rev-vdW-DF2 predicts that the band of the Si-O stretch of O bonded to Hf and Si (mixed with the bend of OH bonded to Hf and Si; one mode per cell) at the reacting site after the step O-HfCl2(OH)* + H2O → O-HfCl(OH)2* + HCl (earlier: HfCl4 binds at O-H and loses Cl as HCl, then H2O replaces the grafted group's Cl with OH, releasing HCl) on α-cristobalite SiO2(101) with 4.9 single silanols per nm² (1.6 nm² cell) (remark: the product may have lower forms) has a mean internuclear distance r of the bonds taking part in the stretch of 1.628 Å.